Simulation summary

crystal, space group, case, functional, DOS near E_F (about ±0.2 eV) [states/eV per atom], energy relative to the unstrained structure [meV atom⁻¹], average in-plane stress (σ_xx + σ_yy)/2 (tensile > 0) [GPa]
monoclinic Ti2WAl2, C2/m, biaxially strained by +1.2% in the (001) plane, HSEsol, 0.459, 3.995, 3.246